DFT (r2SCAN) predicts that the (20-21) 4H-BaMnO3 surface has a surface energy of 1.12 J/m^2. r2SCAN+rVV10 gives tetragonal Li4Cd3Ga (space group No. 115) a ρ_calc of 5.23 g/cm³, an energy above the convex hull of competing phases of 5 meV atom⁻¹, a cohesive energy per atom of 1.96 eV/atom and a DOS(E_F) of 0.26 per eV per atom. r2SCAN+U predicts that monoclinic CoVO4 (space group No. 12) has a formation energy of -1.81 eV/atom. r2SCAN+rVV10 gives the (10-10) hexagonal InN surface (space group No. 186) a surface energy of 1.97 J/m^2.